Relaxed structures from a DFT study of one O2 molecule on free-standing graphene with a six-atom hole (one ring)

They can include metastable forms, forms that only their symmetry keeps from distorting, and reference structures, such as a clean host or a free molecule. Many lattices were held, and may come from another functional. Learned potentials proposed many of the starting structures, and made any amorphous part.

A sheet (66 C and 2 O atoms), relaxed in r2SCAN+rVV10:
68
Lattice="14.7365 0 0 -7.3683 12.7622 0 0 0 14" pbc="T T F"
C 3.755 0.704 7
C 6.238 0.706 7
C 8.747 0.709 7
C 11.334 0.732 7
C 2.557 1.38 7
C 4.984 1.406 7
C 7.475 1.406 7
C 10.004 1.421 7
O -0.821 1.494 7
C 12.475 1.633 7
C 2.375 2.737 7
C -0.249 2.815 7
C 4.909 2.807 7
C 7.399 2.827 7
C 9.858 2.85 6.999
C 12.224 2.99 6.999
C 1.079 3.4 7
C 3.634 3.47 7
C 6.147 3.517 7
C 8.609 3.548 6.999
C 11.003 3.646 6.999
C -1.315 3.691 6.999
C 1.131 4.864 7
C 3.624 4.882 7
C 6.121 4.925 7
C 8.578 4.973 7
C -1.288 5.073 6.999
C 10.994 5.065 6.999
C 2.38 5.575 7
C 4.859 5.588 7
C -0.038 5.689 7
C 7.345 5.652 7
C -2.518 5.772 6.999
C 9.766 5.758 6.999
C 2.397 7.004 7
C 4.85 6.991 7.001
C -0.023 7.11 7
C 7.33 7.074 7
C -2.509 7.174 6.999
C 9.749 7.188 7
C 3.625 7.697 7.001
C 6.08 7.689 7.001
C -1.247 7.837 7
C 1.21 7.79 7
C -3.745 7.881 7
C 8.499 7.899 7
C 3.634 9.116 7.001
C 6.052 9.071 7.001
C -1.221 9.245 7
C 1.241 9.215 7
C -3.734 9.293 7
C 8.448 9.362 7
C 4.855 9.771 7.001
C 0.03 9.936 7
C 2.489 9.912 7.001
C 7.118 9.947 7
C -4.994 10.026 7
C -2.46 9.955 7
C 5.106 11.129 7
C 2.636 11.341 7
O 6.545 11.267 7
C -4.811 11.383 7
C -2.383 11.356 7
C 0.107 11.356 7
C 3.965 12.03 7
C -3.614 12.059 7
C -1.131 12.056 7
C 1.378 12.053 7

A sheet (66 C and 2 O atoms, net moment 2 μB), relaxed in r2SCAN+rVV10:
68
Lattice="14.7365 0 0 -7.3683 12.7622 0 0 0 14" pbc="T T F"
C 3.688 0.716 5.586
C 6.149 0.711 5.588
C 8.596 0.711 5.585
C 11.057 0.716 5.575
C 4.923 1.426 5.588
C 7.372 1.42 5.588
C 9.822 1.426 5.582
C 2.537 1.465 5.585
C 12.209 1.464 5.575
C 2.464 2.837 5.585
C 4.919 2.84 5.59
C 7.373 2.842 5.589
C 9.827 2.84 5.585
C 12.281 2.836 5.578
C 0.004 2.928 5.573
C -1.22 3.551 5.578
C 1.228 3.551 5.581
C 3.697 3.551 5.588
C 6.149 3.55 5.59
C 8.596 3.55 5.588
C 11.049 3.55 5.584
C -1.222 4.974 5.584
C 1.231 4.974 5.585
C 3.69 4.97 5.588
C 6.148 4.964 5.589
C 8.598 4.964 5.589
C 11.055 4.97 5.586
C -2.455 5.678 5.586
C 0.004 5.678 5.586
C 2.463 5.679 5.587
C 4.916 5.675 5.588
C 7.372 5.669 5.588
C 9.829 5.675 5.588
C -2.453 7.092 5.587
C 0.004 7.098 5.587
C 2.461 7.092 5.587
C 4.913 7.089 5.585
C 7.372 7.09 5.585
C 9.831 7.089 5.586
C -3.678 7.797 5.587
C -1.221 7.804 5.588
C 1.229 7.804 5.587
C 3.686 7.797 5.584
C 6.146 7.793 5.582
C 8.599 7.794 5.584
C -3.672 9.217 5.585
C -1.219 9.217 5.588
C 1.227 9.217 5.586
C 3.68 9.216 5.579
C 6.148 9.218 5.575
C 8.597 9.218 5.579
C 7.372 9.841 5.575
C -4.904 9.931 5.579
C -2.45 9.927 5.586
C 0.004 9.925 5.587
C 2.458 9.927 5.581
C 4.912 9.931 5.571
C -4.831 11.303 5.575
C -2.445 11.341 5.586
C 0.004 11.348 5.587
C 2.453 11.341 5.579
C 4.839 11.302 5.563
C -3.68 12.051 5.582
C -1.219 12.056 5.588
C 1.227 12.056 5.584
C 3.687 12.051 5.571
O 7.361 12.76 7.215
O 7.301 12.701 8.437

A sheet (66 C and 2 O atoms, net moment 2 μB), relaxed in r2SCAN+rVV10:
68
Lattice="14.7365 0 0 -7.3683 12.7622 0 0 0 14" pbc="T T F"
C 3.678 0.71 6.035
C 6.138 0.705 6.036
C 8.585 0.704 6.033
C 11.046 0.709 6.028
C 4.912 1.42 6.034
C 7.362 1.413 6.035
C 9.812 1.42 6.032
C 2.528 1.46 6.032
C 12.198 1.458 6.029
C 2.454 2.831 6.035
C 4.908 2.834 6.034
C 7.362 2.836 6.036
C 9.816 2.833 6.036
C 12.27 2.83 6.035
C -0.007 2.921 6.033
C -1.231 3.544 6.037
C 1.217 3.544 6.038
C 3.686 3.545 6.035
C 6.138 3.544 6.036
C 8.585 3.544 6.038
C 11.038 3.544 6.039
C -1.233 4.968 6.045
C 1.22 4.968 6.043
C 3.68 4.964 6.037
C 6.137 4.958 6.037
C 8.587 4.957 6.04
C 11.044 4.964 6.043
C -2.466 5.672 6.047
C -0.007 5.671 6.046
C 2.452 5.672 6.041
C 4.905 5.669 6.037
C 7.362 5.663 6.039
C 9.818 5.669 6.043
C -2.463 7.086 6.048
C -0.007 7.092 6.046
C 2.45 7.086 6.041
C 4.903 7.083 6.036
C 7.362 7.084 6.038
C 9.821 7.083 6.044
C -3.689 7.791 6.047
C -1.232 7.797 6.048
C 1.218 7.797 6.043
C 3.675 7.791 6.036
C 6.135 7.787 6.035
C 8.588 7.787 6.04
C -3.683 9.21 6.045
C -1.23 9.211 6.046
C 1.216 9.211 6.04
C 3.669 9.21 6.032
C 6.138 9.212 6.03
C 8.585 9.211 6.036
C 7.361 9.835 6.03
C -4.915 9.924 6.038
C -2.461 9.921 6.045
C -0.007 9.919 6.042
C 2.447 9.921 6.034
C 4.901 9.924 6.026
C -4.842 11.296 6.032
C -2.456 11.335 6.042
C -0.007 11.341 6.039
C 2.442 11.335 6.031
C 4.827 11.295 6.018
C -3.691 12.045 6.037
C 3.676 12.044 6.024
C -1.23 12.05 6.039
C 1.216 12.05 6.034
O 7.174 12.648 7.653
O 0.833 0.469 7.982
